DFT results

## SnGeSi8C10 (Pm), +3.6% shear strain between [001] and [010]
GLLB-SC results
harmonic average of the effective mass of holes over crystal directions: 0.655 m₀

## DyEuOsB$_2$ (Pnma)
PBE+U results
mean atomic volume: 19.4 Å3/atom

## YSc$_2$N$_3$ (Cmcm)
r²SCAN results
lowest Γ-point phonon frequency excluding acoustic modes (imaginary reported as negative): 95.37 cm-1

## W$_3$VS$_5$Se$_3$ (P3m1)
r²SCAN results
net magnetic moment μ: 0.08 μB per atom